Simulation summary

formula	symmetry	case	method	remark	result
β-SiC	-	B_C–O_C, 3C, q = +1, Cs symmetry	HSE06 at r2SCAN's lattice	-	⟨d(B–Si)⟩ over 3 Si neighbors of the defect B 1.893 Å; ⟨d(O–Si)⟩ over 3 Si neighbors of the defect O 1.921 Å
bare C-type In2O3(111)	-	band of the Mo-Cl stretch of Cl bonded to Mo (one mode per cell) at the reacting site after the step MoO2Cl2 → MoO2Cl* + Cl*, 1.8 nm² surface cell	r2SCAN+rVV10	other bonds also changed, which the equation doesn't show; noisy force constants; the product may have lower forms	k_∥ (Cartesian, interatomic, along the bond) 17.2 eV/Å²
reaction Ir(C2H4)2(Cp)* → Ir(cyclo[CCHCHCHCH])(C2H4)2* + H* on Ir(111) precovered with 3.7 NH per nm²	-	supercell area of 1.61 nm²	rev-vdW-DF2	the layer has a lower arrangement that the search missed; the layer rearranges into a lower form than its reference; the search may have missed a lower arrangement of the layer	transition-state C–H bond length for the bond being broken 1.49 Å; imaginary frequency of the transition state (magnitude, rigid slab) 692 1/cm; q_Bader(ads) at the TS -0.02 e; zero-point energy correction to the forward activation energy -0.20 eV
zirconium oxide (ZrO2)	#29	polar orthorhombic, shortest axis b and longest a, shear system (001)[010], other five stress components relaxed	r2SCAN	-	frequency of the softest zone-centre optical mode under 9.6% shear strain (negative values denote imaginary modes) 1.66 THz
V_O near the orthorhombic Hf0.5Zr0.5O2(100)/amorphous SiO2 interface	-	5.7 Å into the a-SiO2 from interface 1	HSE06	one site in one model; includes a wider rearrangement of the stack; this method missed its lab check	thermodynamic transition level (+2/0) with respect to the valence band maximum of orthorhombic Hf0.5Zr0.5O2 3.19 eV
alpha-quartz SiO2	P3221	Ge on Si's site next to interstitial Cu, charge 0, spin 1/2, about C1 symmetry, nucleus: Ge with 4 O at 1.76 to 2.09 Å and 1 Cu at 2.33 Å, part of the defect, 2.33 Å from the atom with the most spin	HSE06	this charge is never the stable one; the isotropic part lacks core polarization	smallest-magnitude principal value of the ⁷³Ge hyperfine tensor -428 MHz; principal HFCC A(⁷³Ge), intermediate in magnitude -430 MHz; ⁷³Ge A-tensor eigenvalue of largest magnitude -460 MHz
shorted thin-film capacitor of wurtzite-structured Al0.67Sc0.33N(0001) with Ti-terminated TiN(111) as top and bottom electrodes	-	8 cation planes thick, ordered alloy with zigzag chains of the rarer cation, rock-salt TiN strained to fit the film, abrupt single-domain model, polarized from bottom to top, with one N moved from the film's outermost layer into the electrode at the top interface, one per 55 Å², neutral cell, planes counted from the interface that the polarization points away from	r2SCAN+rVV10	not checked against measurements; the electrode is strained by up to 5.6%	out-of-plane polar cation–anion displacement in cation layer 7 0.51 Å; out-of-plane polar cation–anion displacement in cation layer 8 0.62 Å
amorphous InGaO_x (In/Ga = 2/1)	-	H atom (neighbours Ga at 1.59 Å (which has 3 O), In at 2.16 Å (5 O); nearest O at 2.31 and 2.36 Å) at an O vacancy with one H 2.7 Å away (charge 0; as H on metal; the missing O was bonded to 2 In and 2 Ga; the metals nearest to the vacant site are In at 1.9 Å, Ga at 2.1 Å, In at 2.2 Å, Ga at 2.5 Å and Ga at 3.6 Å)	HSE06 on r2SCAN geometries	a learned potential made the glass; this form is never the stable one in HSE06	N_s↑ − N_s↓ in the atom's PAW sphere 0.020 electrons
SiO2 on 4H-SiC(1-100)	-	interstitial C (charge 0; 5.7 Å into the amorphous SiO2 from the interface; nearest its centre are C at 0.0 Å, O at 1.2 Å and Si at 1.9 Å) in a stack	PBEsol on HSE06 geometries	atoms' shifts narrowly missed their lab check; one small model of the interface	defect-induced initial-state O 1s core-level shift for one atom 1.2 Å from the defect center 0.32 eV; defect-induced initial-state Si 2p core-level shift for one atom 1.9 Å from the defect center -0.56 eV; defect-induced initial-state Si 2p core-level shift for one atom 2.0 Å from the defect center -0.36 eV; defect-induced initial-state O 1s core-level shift for one atom 2.6 Å from the defect center 0.27 eV; defect-induced initial-state O 1s core-level shift for one atom 2.7 Å from the defect center 0.17 eV; defect-induced initial-state O 1s core-level shift for one atom 2.8 Å from the defect center 0.12 eV
Si2N2O	#36	F_O–O_N, charge +1, spin 1/2, about C1 symmetry, nucleus: N with 3 Si at 1.70 to 1.74 Å, 3.16 Å from the atom with the most spin	r2SCAN on HSE06 geometries	this charge is never the stable one; in a test radical the isotropic part was over 25% off the all-electron value	isotropic part of the nitrogen-14 hyperfine tensor 2.36 MHz; dipolar hyperfine coupling T of ¹⁴N (A∥ = A_iso + 2T) 0.48 MHz
antipolar orthorhombic (Pbca) Hf0.75Zr0.25O2 with Ti on 3.12% of the cation sites	-	stress-free, one quasi-random Hf23Zr8TiO64 cell	LDA	not checked against measurements	minimum pseudocubic lattice parameter 4.949 Å; second-longest pseudocubic lattice parameter 5.001 Å; largest pseudocubic lattice parameter 5.177 Å
initially bare Ru(0001), then modified (added O: 1.3 per nm²)	-	recoil ejection of Ru from the surface, kick along the outward normal to the Ru atom, which has 9 Ru-Ru and 1 Ru-O bonds to the surface and lies 1.09 Å below the highest atom, 0.76 nm² cell at 0 K, one trajectory after a recoil of 9.393 eV	r2SCAN molecular dynamics	-	out-of-plane kinetic energy of the ruthenium atom at 131.2 fs 1.18 eV; out-of-plane kinetic energy of the ruthenium atom at 167.2 fs 0.82 eV; out-of-plane kinetic energy of the ruthenium atom at 209.2 fs 0.66 eV
vanadium nitride (V2N)	#162	O_i defect, other low-energy position, O in place of a host N pushed off-site, O neighbors V ×6 and N ×1, O offset 0.17 Å from the nearest regular N lattice site	r2SCAN	-	lowest of the three local vibrational mode energies of O (host atoms fixed) 59 meV; second-lowest of the three local vibrational mode energies of O (host atoms fixed) 59 meV; highest of the three localised-mode energies of oxygen (frozen host) 67 meV
α-Al2O3	R-3c	Hf on Al's site next to interstitial H, charge +1, spin 1/2, about C1 symmetry, nucleus: O with 1 H at 1.78 Å and 4 Al at 1.89 to 2.01 Å, 1.78 Å from the atom with the most spin	HSE06	this charge is never the stable one	isotropic ¹⁷O HFCC -56.9 MHz; A_dip(¹⁷O) (A∥ = A_iso + 2A_dip) -18.9 MHz; quadrupolar coupling constant χ of oxygen-17 1.61 MHz; asymmetry parameter η 0.36; spin density integrated over the atom's Voronoi cell 0.107 electrons; N_s↑ − N_s↓ in the atom's PAW sphere 0.007 electrons
aqueous conversion of [Co(C3H4N2)2(OH)(H2O)3]⁺ (octahedral, quartet, ligand bound by 2 ring N, protonated at ring N ×2) to [Co(C3H3N2)(C3H4N2)(H2O)4]⁺ (octahedral, quartet, ligand bound by 2 ring N, protonated at ring N)	-	balanced by liquid water; ligand, in any protonation state: pyrazole	PBE0-D3(BJ)/SMD//B3LYP-D4 with no outer waters	not checked against measurements	ΔG°(25 °C) -4.3 kJ/mol
amorphous indium gallium zinc oxide with an atomic ratio of In:Ga:Zn = 2:1:2	-	Zn atom (bonded to 4 O; 3.29 Å from the defect) at an O vacancy holding one H (charge +1; as H on metal; the missing O was bonded to 2 Ga and 1 Zn; nearest metals Ga at 1.7 Å, Zn at 2.1 Å, Ga at 2.8 Å, Zn at 2.9 Å and In at 3.4 Å)	LAK on r2SCAN geometries	such values missed their lab check; a learned potential made the glass; includes a lasting rearrangement of the glass	⁶⁷Zn NMR quadrupolar coupling parameter C_Q 28.6 MHz